Calculations on WFe2B2 [P4/mbm, #127] with Meep, on r²SCAN yield a contrast of the mask's dense lines of 95.9 % and a mask's difference in best focus between two pitches of 5.9 nm.